First-principles data

Within transition-state theory on r2SCAN+rVV10, the reaction O-H* + Hf(MeCp)2Me(OMe) → O-Hf(MeCp)2Me* + MeOH (Hf(MeCp)2Me(OMe) = methoxo(methyl)bis(methylcyclopentadienyl)hafnium) at a full inhibitor layer of bis(dimethylamino)dimethylsilane (bound by SiMe2(NMe2)2 + H* → SiC4H12N* + C2H7N; 2.1 per nm²), less one molecule per cell, on a-SiO2 with an OH site density of 4.1 sites/nm² (10 Pa gas pressure, 1.45 nm² cell) (remark: not checked against measurements; one patch of a glass that a learned potential made; the reference layer relaxed to a lower form; the slab has a lower form; with estimated vibrations) is found to have a log10 of the site-normalized net reaction rate in s⁻¹ at 150 °C, with competing channels neglected of -2.2, a log10 of the site-normalized net reaction rate in s⁻¹ at 250 °C, with competing channels neglected of -2.5 and a log10 of the site-normalized net reaction rate in s⁻¹ at 350 °C, with competing channels neglected of -2.7.